Simulation summary

- TaNb2 (I4/mmm): r²SCAN mean atomic volume 18 Å^3/atom
- intermetallic PaZr3Re6Os2 (P3m1, #156): r²SCAN volumetric mass density 15.78 g/cc, decomposition energy (negative if stable) 50 meV per atom, atomisation energy per atom 7.44 eV atom⁻¹, DOS(E_F) 0.81 per eV per atom
- lithium silver fluoride Li2AgF6 (P42/mnm, #136): PBE0 formation energy per atom -1.8 eV atom⁻¹
- Fe2Mo2O9 (Cmc21): r2SCAN+U magnetisation with non-collinear order allowed 0.00 T, net magnetic moment per magnetic atom with unconstrained spin directions 0.00 μB
- sodium tin selenide Na2Sn2Se3 (C2/c, #15): rev-vdW-DF2 volumetric mass density 4.41 g/cc, decomposition energy (negative if stable) 35 meV per atom
- iron zirconium oxide FeZrO4 (I41/a, #88): r2SCAN+U calculated minimum direct band gap 0.54 eV
- intermetallic TaCoRu2 (Fm-3m, #225): r²SCAN mean atomic volume 14 Å^3/atom
- vanadium chromium cobalt silicide VCrCo2Si2 (P-62m, #189): r²SCAN mean atomic volume 12 Å^3/atom
- lead copper oxide PbCu2O4 (P42/mmc, #131): r²SCAN volumetric mass density 6.23 g/cc, atomisation energy per atom 3.82 eV atom⁻¹, DOS(E_F) 0.215 per eV per atom
- LiTa3N4 (Pmma): r2SCAN with spin-orbit coupling E_inv (r2SCAN, negative for inverted bands) -1.23 eV
- YBi2SbTe6 (F222, #22): r2SCAN+rVV10 mean atomic volume 36 Å^3/atom
- intermetallic TiTa3Mn8 (P3m1, #156): r²SCAN (remark: the magnetic order is undecided) magnetic moment 0.4 μ_B/atom
- intermetallic WFe3 (Cmcm, #63): r²SCAN formation energy per atom 0.1 eV atom⁻¹
- CaSnGe6Se8 (Immm, #71): r²SCAN calculated band gap 0.0 eV
- Cu5FeGa2Rh4O13 (P-6m2, #187): r2SCAN+U compression modulus 183 GPa
- KLi2(OH)3 (P21/m, #11): HSE06 calculated band gap 6.6 eV
- Na3Co(CO3)2Cl (Fd-3): r2SCAN+U volumetric mass density 2.75 g/cc, decomposition energy (negative if stable) -5 meV per atom
- Fe3PS6 (Cm, #8): r2SCAN+rVV10 compression modulus 25 GPa
- La2AlWN5 (Ima2): r²SCAN magnetic moment 0.0 μ_B/atom
- zirconium tantalum oxide ZrTa2O6 (P21/c, #14): HSE06 calculated minimum direct band gap 1.24 eV, volumetric mass density 8.50 g/cc, decomposition energy (negative if stable) 50 meV per atom
- intermetallic ZrNbMoMn3 (P63mc, #186): r²SCAN modulus of rigidity (G) 76 GPa, elastic modulus 191 GPa
- Ti2Zn3Sn (Amm2): r²SCAN volumetric mass density 7.03 g/cc, decomposition energy (negative if stable) 31 meV per atom, atomisation energy per atom 3.11 eV atom⁻¹, DOS(E_F) 0.46 per eV per atom
- vanadium gold phosphide V2Au3P3 (C2/m, #12): r2SCAN+rVV10 formation energy per atom -0.4 eV atom⁻¹
- chromium carbide Cr2C (P-3m1, #164): r²SCAN volumetric mass density 6.35 g/cc, decomposition energy (negative if stable) 82 meV per atom, atomisation energy per atom 4.78 eV atom⁻¹, DOS(E_F) 0.71 per eV per atom
- Ag2Ge2RuS5 (P1, #1): r2SCAN+rVV10 magnetic moment 0.0 μ_B/atom
- manganese osmium iridium boride Mn3OsIr8B4 (R3m, #160): r²SCAN modulus of rigidity (G) 133 GPa, elastic modulus 343 GPa
- CuSO4 (C2/c, #15): r2SCAN+U modulus of rigidity (G) 40 GPa, elastic modulus 98 GPa
- BaLaSbO5 (P42/n, #86), non-spin-polarized: r²SCAN formation energy per atom -2.6 eV atom⁻¹
- HfVO3 (Pnma): r2SCAN+U formation energy per atom -3.1 eV atom⁻¹
- Ca5Zr3Ge6SiTeO28 (P1, #1): DD-r2SCANH with spin-orbit coupling calculated band gap 5.8 eV
- Ti5B8N (R-3m, #166): r²SCAN modulus of rigidity (G) 231 GPa, elastic modulus 536 GPa
- tantalum cobalt silicide Ta6Co6Si (P63/mmc, #194): r²SCAN mean atomic volume 13 Å^3/atom